DFT results

| formula | symmetry | system | theory | remark | result |
|---|---|---|---|---|---|
| BaCaMnO4 | I4mm, no. 107 | +1% uniaxial deformation along [001] | PBEsol+DMFT | - | largest lasting moment of a d shell in the paramagnet 2.921 μB; largest instantaneous moment of a d shell 3.130 μB |
| VSn2Pt2Se10 | P-3m1 | - | PBEsol+DMFT | - | largest lasting moment of a d shell in the paramagnet 2.413 μB; largest instantaneous moment of a d shell 2.846 μB |
| Ni3In | Pm-3m, no. 221 | +4.5% shear deformation between [001] and [110] | PBEsol+DMFT | - | largest lasting moment of a d shell in the paramagnet 0.197 μB; largest instantaneous moment of a d shell 1.000 μB; mass enhancement of the quasiparticles 1.888 |
| MgRhZn2O6 | R3, no. 146 | at 5 gigapascals | PBEsol+DMFT | - | largest lasting moment of a d shell in the paramagnet 0.539 μB; largest instantaneous moment of a d shell 1.592 μB; mass enhancement of the quasiparticles 1.255 |
| Ti3RuCoCu | I4/mmm, no. 139 | ε_biax = +1.5% in the (001) plane, all other strains zero | PBEsol+DMFT | - | largest lasting moment of a d shell in the paramagnet 0.576 μB; largest instantaneous moment of a d shell 1.637 μB; mass enhancement of the quasiparticles 1.510 |
| VCr2AlB4 | Pmmm, no. 47 | - | PBEsol+DMFT | - | largest lasting moment of a d shell in the paramagnet 0.225 μB; largest instantaneous moment of a d shell 1.886 μB; mass enhancement of the quasiparticles 1.267 |
| Co2AlSi2 | P-3m1, no. 164 | ε_biax = -3% in the (0001) plane, all other strains zero | PBEsol+DMFT | - | largest lasting moment of a d shell in the paramagnet 0.032 μB; largest instantaneous moment of a d shell 1.262 μB; mass enhancement of the quasiparticles 1.158 |
| ErNiO2 | R-3m, no. 166 | - | PBEsol+DMFT | not the ground state | largest lasting moment of a d shell in the paramagnet 1.026 μB; largest instantaneous moment of a d shell 1.163 μB |
| Ba3Nb2SnO9 | P-3m1, no. 164 | - | PBEsol+DMFT | - | largest lasting moment of a d shell in the paramagnet 0.390 μB; largest instantaneous moment of a d shell 1.501 μB; mass enhancement of the quasiparticles 1.411 |
| MoAu5 | P-62m, no. 189 | - | PBEsol+DMFT | - | largest lasting moment of a d shell in the paramagnet 1.144 μB; largest instantaneous moment of a d shell 2.191 μB; mass enhancement of the quasiparticles 1.992 |
| RhGe4 | P3121 | - | PBEsol+DMFT | - | largest lasting moment of a d shell in the paramagnet 0.041 μB; largest instantaneous moment of a d shell 1.191 μB; mass enhancement of the quasiparticles 1.014 |
| PtRu | R-3m, no. 166 | - | PBEsol+DMFT | - | largest lasting moment of a d shell in the paramagnet 0.248 μB; largest instantaneous moment of a d shell 1.620 μB; mass enhancement of the quasiparticles 1.183 |
| TiMnFe2Ir2Al2 | I-4, no. 82 | - | PBEsol+DMFT | - | largest lasting moment of a d shell in the paramagnet 3.149 μB; largest instantaneous moment of a d shell 3.403 μB |
| Nb4CO2N | P4/mmm, no. 123 | - | PBEsol+DMFT | - | largest lasting moment of a d shell in the paramagnet 0.156 μB; largest instantaneous moment of a d shell 1.673 μB; mass enhancement of the quasiparticles 1.121 |
| Ca2ZrPdO6 | Fm-3m, no. 225 | - | PBEsol+DMFT | - | largest lasting moment of a d shell in the paramagnet 0.000 μB; largest instantaneous moment of a d shell 1.087 μB |
| VMoNi4 | Pmmn, no. 59 | - | PBEsol+DMFT | - | largest lasting moment of a d shell in the paramagnet 0.172 μB; largest instantaneous moment of a d shell 1.878 μB; mass enhancement of the quasiparticles 1.365 |